First-principles data

r²SCAN+rVV10 predicts that the etch step CCl4(g) → CCl3 (on 2 Mg) + Cl (on 2 Mg), where the CCl3 is held only through its Cl, with no bond from its C to the surface (CCl4 breaking its C-Cl bond) on pristine MgO(100) (1.41 nm² cell) (remark: the saddle may be that of another motion) has a change in the cell's outward dipole (at the transition state, from the surface before the step) of -0.22 e Å. r²SCAN+rVV10 gives the etch step (*Si)SiF3 + *Ge-F → *Si-*Ge + SiF4(g), where the two that stay were already bonded before the step (SiF4 leaving, with a neighbour's F; once the site has reacted with 2 F2) on Si0.5Ge0.5(100)-(2×1), with one F on each dimer atom (at the Si that starts bonded to F at 1.56, F at 1.58, F at 1.60 and Si at 2.33 Å, whose 2.33 Å bond breaks, 1.22 nm² cell) (remark: one random arrangement of the alloy) a change in the cell's outward dipole (at the transition state, from the surface before the step) of 0.00 e Å, a Hirshfeld charge of the reacting Ge atom (at the transition state) of 0.13 e and a Hirshfeld charge of the reacting F atom (at the transition state) of -0.12 e. r²SCAN+rVV10 predicts that the etch step (*AsH)(*Cl)GaCl2 → the surface without it + GaCl3(g) (GaCl3 leaving; once the site has reacted with 3 HCl) on pristine In₀.₅Ga₀.₅As(110) (1.46 nm² cell) (remark: the alloy is an ordered stand-in) has a change in the cell's outward dipole (after the step, with any gaseous product gone, from the surface before the step) of 0.65 e Å. r²SCAN+rVV10 gives the reaction AlCH3(g) + H* → AlH(CH3)* (insertion in a surface bond) at a surface Si atom on 4H-SiC(112̄0):H surface (1.07 nm² cell) a change in the cell's outward dipole (at the transition state, from the surface before the step) of 0.13 e Å and a change in the cell's outward dipole (with the products adsorbed, from the surface before the step) of -0.02 e Å. r²SCAN+rVV10 gives the etch step (*Si)(*SiH)2Si• + XeF2(g) → (*Si)(*SiH)2SiF + XeF(g) (the dangling bond taking F from XeF2) on (110)-oriented silicon in which every top surface atom carries one H atom (1.25 nm² cell) a change in the cell's outward dipole (at the transition state, from the surface before the step) of -0.17 e Å, a Hirshfeld charge of the reacting Si atom (at the transition state) of 0.04 e, a Hirshfeld charge of the reacting Xe atom (at the transition state) of 0.53 e and a Hirshfeld charge of the reacting F atom (at the transition state) of -0.26 e. r²SCAN+rVV10 gives the etch step (*Ge)(*GeH)2GeH + N2O(g) → (*GeH)2GeH-O-*Ge + N2(g) (N2O inserting O into the Ge-Ge back bond) on (110)-oriented germanium in which every top surface atom carries one H atom (1.36 nm² cell) a change in the cell's outward dipole (at the transition state, from the surface before the step) of -0.03 e Å, a Hirshfeld charge of the reacting N atom (at the transition state) of 0.15 e, a Hirshfeld charge of the reacting O atom (at the transition state) of -0.11 e and a change in the cell's outward dipole (after the step, with any gaseous product gone, from the surface before the step) of -0.02 e Å. r²SCAN+rVV10 predicts that the etch step (*O)SiF3 + *Si-F → *O-*Si + SiF4(g), where the two that stay were already bonded before the step (SiF4 leaving, with a neighbour's F; once the site has reacted with 1 HF) on a-SiO₂ (4.1 F/nm²) (at the Si that starts bonded to F at 1.56, F at 1.57, F at 1.57 and O at 1.61 Å, whose 1.61 Å bond breaks, 1.45 nm² cell) (remark: one patch of a glass that a learned potential made; one site of one small amorphous model; the surface is metastable, as it has a lower form) has a change in the cell's outward dipole (after the step, with any gaseous product gone, from the surface before the step) of 0.16 e Å. r²SCAN+rVV10 gives the reaction O-Al(NMe2)2* + H2O → O-Al(NMe2)(OH)* + HNMe2 (co-reactant's ligand exchange; following O-H* + Al(NMe2)3 → O-Al(NMe2)2* + HNMe2; the grafted Al is bonded to one O and one OH of the surface) on α-Al₂O₃(0001) hydroxylated to 15.3 bridging OH/nm² (1.37 nm² cell) a change in the cell's outward dipole (after the step, with any gaseous product gone, from the surface before the step) of -0.09 e Å.